[DFT (r2SCAN)] a-InGaZnO (In:Ga:Zn = 2:2:1), O atom (bonded to 4 In at 2.07 to 2.32 Å), defect-free, quenched sample 4 (remark: such values missed their lab check; a learned potential made the glass): quadrupole coupling C_Q of ¹⁷O = 3.15 MHz, field-gradient asymmetry η = 0.56
[HSE06 on r²SCAN geometries] a-InGaZnO (In:Ga:Zn = 1:3:2), O atom (neighbours Ga at 1.80 Å (which has 4 O), Ga at 1.82 Å (3 O), In at 2.16 Å (6 O); 2.61 Å from the defect) at an O vacancy holding one H (charge +1; as H on metal; the missing O was bonded to 1 In and 2 Ga; nearest metals Ga at 1.9 Å, Ga at 1.9 Å, In at 2.7 Å, Zn at 3.4 Å and In at 3.5 Å) (remark: such values missed their lab check; a learned potential made the glass): quadrupole coupling C_Q of ¹⁷O = 5.03 MHz, field-gradient asymmetry η = 0.53
[HSE06 on r²SCAN geometries] amorphous Ga-Zn oxide (Ga:Zn = 2:1), O atom (bonded to 2 Ga and 1 Zn; 3.26 Å from the defect) (the lower in coupling of 2 such) at an O vacancy (charge +2; the missing O was bonded to 3 Ga; nearest metals Ga at 2.4 Å, Ga at 2.5 Å, Ga at 2.6 Å, Ga at 2.8 Å and Zn at 3.0 Å) (remark: such values missed their lab check; a learned potential made the glass; includes a lasting rearrangement of the glass): quadrupole coupling C_Q of ¹⁷O = 3.34 MHz
[DFT (r2SCAN)] a-InGaZnO (In:Ga:Zn = 10:1:1), O atom (bonded to 3 In and 1 Zn; 3.79 Å from the defect) at interstitial H (charge -1; as a hydroxyl; nearest metals Ga at 2.4 Å, In at 2.4 Å, Zn at 2.6 Å, In at 2.8 Å and In at 3.1 Å) (remark: such values missed their lab check; a learned potential made the glass; metals trap two of the electrons, and in HSE06 such forms are almost never as stable as charge +1; includes a lasting rearrangement of the glass): quadrupole coupling C_Q of ¹⁷O = -0.94 MHz, field-gradient asymmetry η = 0.46
[HSE06 on r²SCAN geometries] a-InGaZnO4, O atom (bonded to 2 Ga and 2 Zn; 3.35 Å from the defect) at an O vacancy holding one H (charge -1; as H on metal; the missing O was bonded to 1 In and 3 Zn; nearest metals In at 1.4 Å, Zn at 2.2 Å, Zn at 2.4 Å, Zn at 3.0 Å and In at 3.2 Å) (remark: such values missed their lab check; a learned potential made the glass; metals trap two of the electrons, and in HSE06 such forms are almost never as stable as charge +1; includes a lasting rearrangement of the glass; the sign means little, as η is near 1): quadrupole coupling C_Q of ¹⁷O = -4.48 MHz
[DFT (r2SCAN)] a-InGaZnO (In:Ga:Zn = 5:1:6), O atom (bonded to 1 In, 1 Ga and 2 Zn; 3.51 Å from the defect) at interstitial H (charge -1; as H on metal; nearest metals Ga at 1.6 Å, Ga at 2.4 Å, Zn at 2.4 Å, Zn at 2.9 Å and In at 3.2 Å) (remark: such values missed their lab check; a learned potential made the glass; usually not the lowest form at this charge): quadrupole coupling C_Q of ¹⁷O = 1.61 MHz, field-gradient asymmetry η = 0.66
[DFT (r2SCAN)] amorphous In2O3, O atom (bonded to 4 In at 2.08 to 2.52 Å), defect-free, quenched sample 2 (remark: such values missed their lab check; a learned potential made the glass): quadrupole coupling C_Q of ¹⁷O = -3.53 MHz, field-gradient asymmetry η = 0.34
[r²SCAN with semicore states] a-InGaZnO (In:Ga:Zn = 1:2:1), O atom (bonded to 3 Ga at 1.85 to 2.01 Å), defect-free, quenched sample 3 (remark: such values missed their lab check; a learned potential made the glass): quadrupole coupling C_Q of ¹⁷O = 5.44 MHz
[HSE06 on r²SCAN geometries] a-InGaZnO (In:Ga:Zn = 1:4:1), O atom (bonded to 1 In, 1 Ga and 1 Zn; 3.60 Å from the defect) at an O vacancy holding two H (charge +2; as one H on metal and a hydroxyl; the missing O was bonded to 1 In and 2 Ga; nearest metals Ga at 1.6 Å, Ga at 2.0 Å, In at 2.6 Å, Ga at 3.2 Å and Ga at 3.3 Å) (remark: such values missed their lab check; a learned potential made the glass): quadrupole coupling C_Q of ¹⁷O = 5.20 MHz
[DFT (r2SCAN)] amorphous In-Zn oxide (In:Zn = 1:3), O atom (bonded to 1 In and 3 Zn at 1.96 to 2.32 Å), defect-free, quenched sample 2 (remark: such values missed their lab check; a learned potential made the glass): quadrupole coupling C_Q of ¹⁷O = -2.16 MHz, field-gradient asymmetry η = 0.78
[DFT (r2SCAN)] a-InGaZnO (In:Ga:Zn = 1:1:4), O atom (bonded to 1 In and 3 Zn; 3.17 Å from the defect) at an O vacancy holding one H (charge +1; as H on metal; the missing O was bonded to 1 In, 1 Ga and 1 Zn; nearest metals In at 1.8 Å, Zn at 2.5 Å, Ga at 2.6 Å, In at 3.2 Å and Zn at 3.4 Å) (remark: such values missed their lab check; a learned potential made the glass): quadrupole coupling C_Q of ¹⁷O = 0.58 MHz, field-gradient asymmetry η = 0.33
[LAK on r²SCAN geometries] a-InGaZnO (In:Ga:Zn = 3:1:2), O atom (bonded to 3 In and 1 Zn at 2.00 to 2.24 Å), defect-free, quenched sample 1 (remark: such values missed their lab check; a learned potential made the glass): quadrupole coupling C_Q of ¹⁷O = 1.63 MHz
[LAK on r²SCAN geometries] a-InGaZnO (In:Ga:Zn = 5:1:3), O atom (bonded to 2 In and 2 Zn; to 3 In and 2 Zn without the defect; 2.65 Å from the defect) at an O vacancy holding one H (charge +1; as H on metal; the missing O was bonded to 3 In and 1 Zn; nearest metals In at 2.0 Å, In at 2.4 Å, In at 2.5 Å, Zn at 2.9 Å and In at 3.4 Å) (remark: such values missed their lab check; a learned potential made the glass; the structure isn't a minimum in HSE06): quadrupole coupling C_Q of ¹⁷O = -1.78 MHz
[DFT (r2SCAN)] amorphous In-Ga-Zn oxide (In:Ga:Zn = 1:3:6), O atom (bonded to 1 In and 3 Zn; to 1 In and 2 Zn without the defect; 2.60 Å from the defect) at an O vacancy holding one H (charge -1; as H on metal; the missing O was bonded to 1 Ga and 2 Zn; nearest metals Ga at 1.5 Å, Zn at 1.7 Å, Zn at 1.8 Å, Zn at 2.7 Å and Ga at 3.3 Å) (remark: such values missed their lab check; a learned potential made the glass; metals trap two of the electrons, and in HSE06 such forms are almost never as stable as charge +1): quadrupole coupling C_Q of ¹⁷O = 2.30 MHz, field-gradient asymmetry η = 0.53
[r²SCAN with semicore states] a-InGaZnO (In:Ga:Zn = 2:1:2), O atom (bonded to 2 In, 1 Ga and 1 Zn at 1.90 to 2.40 Å), defect-free, quenched sample 3 (remark: such values missed their lab check; a learned potential made the glass): quadrupole coupling C_Q of ¹⁷O = 1.09 MHz
[LAK on r²SCAN geometries] amorphous In-Ga-Zn oxide (In:Ga:Zn = 4:2:3), O atom (bonded to 3 In; 3.33 Å from the defect) at interstitial H (charge +1; as a hydroxyl; nearest metals Zn at 2.4 Å, Zn at 2.5 Å, Zn at 2.6 Å, In at 2.8 Å and In at 3.6 Å) (remark: such values missed their lab check; a learned potential made the glass; includes a lasting rearrangement of the glass): quadrupole coupling C_Q of ¹⁷O = 3.77 MHz